[r2SCAN+rVV10] RuCp2 adsorbed on fluorinated bixbyite Y2O3(111), with 3.1 bridging F per nm², coverage 0.52 per nm², intact: shortest bond from adsorbate C to surface Y = 3.02 Å, largest change in Ru-C bond length on adsorption = -0.010 Å, largest change in C-C bond length on adsorption = 0.010 Å
[GGA-PBEsol] clean Si(111)-2×2 with adatoms, band of the Si-H stretch of SiH bonded to four Si (one mode per cell) at the reacting site after the step BH3(g) → BH2* + H* (at an adatom and the nearest rest atom (bare Si and bare Si)), 1.5 nm² cell (remark: not checked against measurements; the product may have lower forms; rough, from few k-points): infrared intensity (per cell, summed over both in-plane directions) = 0.0 km/mol
[B2GP-PLYP-D3(BJ)//ωB97X-D3(BJ)] dipolar dissociation (DD) channel e⁻ + MoOCl4 → Cl⁻ + [MoOCl3]⁺ + e⁻ (gas phase) (remark: not checked against measurements): thermochemical threshold energy at 0 K = 7.11 eV
[r2SCAN+rVV10//rev-vdW-DF2] reaction CoCp(CO)2* → Co(cyclo[CCHCHCHCH])(CO)2* + H* on Co/Si-terminated CoSi(100) (remark: the same calculation in rev-vdW-DF2 missed its lab check; the slab's lower magnetic state isn't used): activation barrier from the adsorbed reactant = 0.07 eV, energy of the transition state relative to the gas-phase reactant = -2.43 eV
[r2SCAN with HSE06 band edges] B4C [Cm], Si in an interstitial position (Si_i), in the growth that favours it most, with chemical potentials relative to the elements of -0.08 eV for Si (remark: a lower state may be missing; not checked against measurements): formation energy with Fermi level at valence band top (charge +1) = 5.64 eV, formation energy with Fermi level at valence band top (charge -1) = 8.43 eV
[r2SCAN-D4//ωB97X-D3(BJ)] gas-phase dissociation c-Si5H10 → H9Si5 (SMILES [SiH]1[SiH2][SiH2][SiH2][SiH2]1) + H, parent molecule: cyclopentasilane (remark: not checked against measurements): bond dissociation energy at 0 K = 3.46 eV
[r2SCAN meta-GGA] Ir [Fm-3m], in uniaxial strain normal to (110), lateral lattice held: volume change (at 1.2% tensile strain) = 1.2 %, volume change (at 3% tensile strain) = 3.0 %, volume change (at 6% tensile strain) = 6.0 %, volume change (at 9% tensile strain) = 9.0 %
[optB88-vdW//r2SCAN+rVV10] hydroxylated m-ZrO2(-111), bridging OH coverage 4.5 nm⁻², reaction O-H* + HfCl4 → O-HfCl3* + HCl at a full inhibitor layer of aniline (bound by aniline + OH* → C6H6N* + H2O; 2.3 per nm²), 1.33 nm² cell (remark: not checked against measurements; an unconfirmed saddle): transition-state energy (relative to the separated reactants) = -1.64 eV, shift of the transition-state energy by the inhibitor (inhibited less uninhibited surface, each at its best site) = 0.47 eV
[r2SCAN with half a core hole] amorphous indium gallium zinc oxide with an atomic ratio of In:Ga:Zn = 1:3:6, O atom (neighbours Ga at 1.86 Å (which has 4 O), Zn at 1.92 Å (3 O), Zn at 2.13 Å (4 O), In at 2.29 Å (6 O); 2.5 Å from the defect) at an O vacancy (charge +2; the missing O was bonded to 1 Ga and 3 Zn; nearest metals Zn at 2.2 Å, Ga at 2.5 Å, Zn at 2.6 Å, Zn at 2.7 Å and Zn at 3.4 Å), 1 eV broadening, energy scale calibrated to ZnO's measured peak (remark: not checked against measurements; a learned potential made the glass): peak cross-section of the O K-edge absorption (1st of 3 peaks) = 1.48 Mb, peak cross-section of the O K-edge absorption (2nd of 3 peaks) = 0.80 Mb, peak cross-section of the O K-edge absorption (3rd of 3 peaks) = 0.63 Mb
[harmonic transition-state theory on r2SCAN+rVV10//rev-vdW-DF2] reaction Mo(C2H5)Br3* + H* → MoBr3* + C2H6* on the Mo(110) surface (remark: the same calculation in rev-vdW-DF2 missed its lab check on barriers; a reactant or product has no intact minimum; further bonds break past the saddle): log10 of the forward rate constant in s⁻¹ (200 °C, per site at unit coverages) = 1.7, log10 of the forward rate constant in s⁻¹ (300 °C, per site at unit coverages) = 3.8, log10 of the forward rate constant in s⁻¹ (400 °C, per site at unit coverages) = 5.2
[transition-state theory on ωB97M-V//r2SCAN+rVV10] otherwise H-covered Si(001)-2×1, reaction SiH2Cl2(g) → SiHCl2* + H* (dissociative adsorption) at the two atoms of one dimer (bare Ge and bare Ge), 2.36 nm² cell (remark: r2SCAN+rVV10 missed its lab check on barriers): log10 of the rate of crossing the barrier in s⁻¹ (from the gas at 1 Torr, per free site, 400 °C) = -0.2, log10 of the rate of crossing the barrier in s⁻¹ (from the gas at 1 Torr, per free site, 600 °C) = 0.2, log10 of the rate of crossing the barrier in s⁻¹ (from the gas at 1 Torr, per free site, 800 °C) = 0.5, log10 of the rate of crossing the barrier in s⁻¹ (from the gas at 1 Torr, per free site, 1000 °C) = 0.7, log10 of the rate constant of crossing the barrier in s⁻¹ (from the adsorbed state, 400 °C) = 7.0, log10 of the rate constant of crossing the barrier in s⁻¹ (from the adsorbed state, 600 °C) = 8.1
[r2SCAN+rVV10] SiOCH model surface of methylated a-SiO2 (2.8 Si-CH3/nm², 1.4 OH/nm²), reaction O-H* + Ge2H6 → O-GeH3* + GeH4, 1.45 nm² cell (remark: this method missed its lab check on barriers; one patch of a glass that a learned potential made; the slab may have a lower form): activation barrier (from the adsorbed state) = 2.12 eV, transition-state energy (relative to the separated reactants) = 1.70 eV